* ZnO(10-10) (wurtzite, clean surface), surface Zn atom (bonded to 3 O, and to Cl of the adsorbate; level with the adsorbate-free surface's top heavy atom; one of 3 alike) beside the adsorbed product of the step SiCl3* → SiCl2* + Cl* (earlier: Si2Cl6 dissociates at its bond to SiCl3; SiCl3 = trichlorosilyl), coverage = 0.75/nm2: r2SCAN ΔSCF on r2SCAN+rVV10 geometries (remark: its lab check passed, but had no case like this; the product may have lower forms) XPS chemical shift of Zn 2p3/2 from the substrate component 0.25 eV, initial-state Zn 2p3/2 chemical shift referenced to the substrate signal 0.17 eV, ΔBE_final(Zn 2p3/2) vs. substrate peak 0.08 eV